First-principles data

| Compound | Case | Method | Remark | Result |
|---|---|---|---|---|
| V_O with NH added, near the amorphous HfO₂/amorphous InGa₃Zn₂O₈ interface | at a depth of 0.2 Å in amorphous HfO₂ from interface 1 | TASK | one site in one model; a metastable level in HSE06; the passivant doesn't stay bonded at the defect; includes a wider rearrangement of the stack; the same calculation in HSE06 missed its lab check | +3/+2 trap level above the valence band edge of amorphous InGa₃Zn₂O₈ 1.64 eV |
| V_O with NH added, near the amorphous Al₂O₃/amorphous InGa₃Zn₂O₈ interface | at a depth of 0.3 Å in amorphous InGa₃Zn₂O₈ from interface 1 | HSE | one site in one model; the glass itself may hold the carrier; the passivant doesn't stay bonded at the defect; this method missed its lab check | +2/+1 trap level above the valence band edge of amorphous InGa₃Zn₂O₈ 0.67 eV |